Simulation summary

Crystal; Space group; Case; Method; Result
Pb3PdSr; I4mm, #107; -; PET-OMat-S (machine-learned potential); lowest optical-branch frequency at the BZ center (negative for an imaginary mode) 34.17 cm⁻¹
Ni4Fe5Si3; Imm2, #44; -; HISS; theoretical VBM–CBM gap 0.00 eV
Ga2CdZn3N2O4; P1, #1; +1.5% uniaxial strain along [100]; GGA-PBEsol; "harmonic mean of the directional hole effective masses 0.378 mₑ; E_strain 1.655 meV per atom; longitudinal stress in uniaxial tension (+) or compression (−) 3.012 GPa"
NaCd2InSe4; I-42m; on the lattice of AgCd2InSe4; HSE12s; theoretical VBM–CBM gap 2.23 eV